Simulation summary

According to B2GP-PLYP-D3(BJ)//ωB97X-D3(BJ), gaseous Co(SiCl3)(CO)3 (name: tricarbonyl(trichlorosilyl)cobalt) (remark: not checked against measurements; the double hybrid and the other functionals disagree; spin-contaminated) has an AIE of 8.92 eV, an adiabatic electron affinity of 1.87 eV and an anion vertical electron detachment energy (VEDE) of 2.84 eV. According to harmonic transition-state theory on rev-vdW-DF2, the dissociation of adsorbed Al(C2H5)2F into adsorbed Al(C2H5)F and C2H5 on the Al-terminated Al3Ta(110) surface (remark: this method missed its lab check on barriers) has a log10 kf(200 °C) in s⁻¹ of 11.4, a log10 kf(300 °C) in s⁻¹ of 11.9, a log10 kf(400 °C) in s⁻¹ of 12.3, a lg(k_rev/s⁻¹) at 300 °C, site-normalised, unit coverages of 13.1 and a log10 of the reactive sticking probability at 300 °C of 0.0. At the r2SCAN-D4//ωB97X-D3(BJ) level, the gas-phase dissociative electron attachment e⁻ + nPrCHO → CH2CHO + C2H5⁻ (parent molecule: butanal) (remark: not checked against measurements) shows a 0 K thermochemical threshold energy of 3.50 eV. According to PBEsol on rescaled r2SCAN geometries, an excess fluorine atom in a-W2N (in one cell, at the highest saddle of the easiest endless path, with nearby atoms W 2.06, W 2.08, W 2.26, W 2.51 Å away, without zero-point energy) (remark: not checked against measurements; a cell of the glass isn't fully settled; a most stable site has a host atom moved to another place, and a lower one may have been missed; for H in metallic glasses such barriers are mostly above the measured ones; a learned potential made the glass) has a diffusion activation energy ED of 2.58 eV. At the r2SCAN+rVV10 level, hexafluorobutadiene adsorbed on Si(100)-(2×1), with one OH and one H on each dimer, and every OH on the same side of the row (coverage 0.85 per nm², reacted: split into C4F5 (on Si) and F (on Si), 1 C-F bond opened) (remark: not checked against measurements; other products may be lower) shows a reactive adsorption energy E_ads vs. gas-phase adsorbate (more negative = stronger binding) of -2.88 eV. According to ωB97M-V//ωB97X-D3(BJ), the gas-phase dissociative ionization e⁻ + GeF4(SMe2) → GeF3(SMe2) + F⁺ + 2 e⁻ (remark: not checked against measurements) has a 0 K thermochemical threshold energy of 22.43 eV. According to RPBE ΔSCF on r2SCAN+rVV10 geometries, a surface Co atom (bonded to 12 Co; 2.0 Å below the surface's top heavy atom; one of 16 alike) of cobalt (0001) bearing a complete H adlayer in the fcc positions (remark: its calibration, in a metal, may not carry over; about the mean of a spin-split line) has a binding energy of the Co 2p3/2 photoemission line (zero at the Fermi level, calibrated using one measured line) of 778.28 eV. At the r2SCAN+rVV10 level, the reaction Ru(tmm)(CO)2* + H2 → Ru(tmm)(CO)(H2)* + CO on amorphous Si3N4 with 4.3 NH2 and 4.3 NH per nm², carrying the product of Ru(tmm)(CO)3 → Ru(tmm)(CO)2* + CO (A = 1.16 nm² per cell) (remark: its edge-sharing tetrahedra may be unusually reactive; one patch of a glass that a learned potential made; the slab has a lower form) shows a length of the Ru-H bond created by the reaction, measured in the product of 1.74 Å. At the a collision-limit estimate on r2SCAN-D4//PBE0-D3(BJ) level, the gas-phase reaction [InH2(NEt2)]2 → 2 InH2(NEt2) (remark: not checked against measurements) shows a log₁₀ of the upper-bound high-pressure-limit rate coefficient in s⁻¹ at 200 °C of -0.7, a log₁₀ of the upper-bound high-pressure-limit rate coefficient in s⁻¹ at 300 °C of 3.1 and a log₁₀ of the upper-bound high-pressure-limit rate coefficient in s⁻¹ at 400 °C of 5.7. According to r2SCAN+rVV10, polar Pca2₁ Hf0.5Zr0.5O2 containing Gd on 12.5% of cation sites together with compensating O-site vacancies on 3.12% of O sites (stress-free, one Hf14Zr14Gd4O62 SQS, monodomain, 1 = long axis, 3 = polarization direction with fluorite as the nonpolar reference) has a clamped-ion piezoelectric stress constant e33 of 0.51 C/m2, an internal-relaxation part of the piezoelectric stress coefficient e33 of -1.34 C/m2 and an unrelaxed-ion elastic constant C33 of 419 GPa. At the HSE06 on r2SCAN geometries level, the F-43m phase of SiGe with Ga-for-Ge substitution at 6.25% of the Ge positions (doping level 1.5×10²¹ cm⁻³) (non-SOC calculation, ordered alloy host at its undoped r2SCAN lattice constants, periodic neutral impurity array) (remark: not checked against measurements) shows a dopant-induced VB edge shift (host-core reference) of 0.179 eV, a band-unfolding weight of the VBM state of 97 %, a Ga character of the VBM of 5.7 %, a CBM shift upon doping, with host-core alignment of 0.083 eV, a conduction-band-edge spectral weight after doping of 99 % and an atom-projected weight of Ga at the conduction band edge EC of 2.4 %. At the DD-PBE0 level, the N-for-O substitution in amorphous In-Zn oxide with 2 In to every 1 Zn (on O site, pre-defect bond distances to Zn/In/In = 1.90/2.05/2.08 Å, EC − EF = 0, w.r.t. ½N2 and ½O2) (remark: a learned potential made the glass; not checked against measurements, and a related check on crystals missed; one site in one model; includes a lasting rearrangement of the glass) shows a defect formation energy, q = -1 of 3.58 eV. At the PBEsol on rescaled r2SCAN geometries level, the B-C pair (interstitial B and interstitial C) in Cu (Fm-3m) (108-site supercell) (remark: not checked against measurements; the lone B has another site of nearly the same energy) shows a binding energy of the lowest-energy configuration found (positive = attractive) of 0.298 eV. According to HSE06 (partly with r2SCAN force constants) + T-matrix and Boltzmann transport, an As-for-O substitution in alpha-aluminum(III) oxide (q = +5, As relaxed into a vacancy–As_i-like complex, phonon–electron scattering omitted, n_def = 1 × 10^20 cm^-3) (remark: the same calculation in r2SCAN missed its lab check on dopants that give free carriers; the defect's scattering is probably a little low; rough, as an atom is too loosely held to be harmonic) has a phonon thermal conductivity normal to the c-axis at 300 K of 19.5 W/mK and a κph(300 K) along c of 18.9 W/mK. At the r2SCAN + Boltzmann transport level, Zr2Si (dizirconium silicide) (I4/mcm, No. 140) (remark: this method missed its lab check) shows an electron mean free path λ along a at 295 K, from the ρλ product and the phonon-limited resistivity of 9.25 nm, an electron mean free path λ along c at 295 K, from the ρλ product and the phonon-limited resistivity of 9.83 nm, a current-weighted electron mean free path along the a axis at 295 K of 9.87 nm and a current-weighted electron mean free path along the c axis at 295 K of 10.9 nm. According to r2SCAN+rVV10, a free-standing (011) film of 8 cation layers cut from monoclinic (P21/c) HfO2 (with 3 H2O taken up on each face per 37 Å² cell) (remark: not checked against measurements) has an ECoN in cation layer 1 from the surface (mean of both sides) of 6.6, an ECoN in cation layer 2 from the surface (mean of both sides) of 6.5, an ECoN in cation layer 3 from the surface (mean of both sides) of 6.7 and an ECoN in cation layer 4 from the surface (mean of both sides) of 6.7.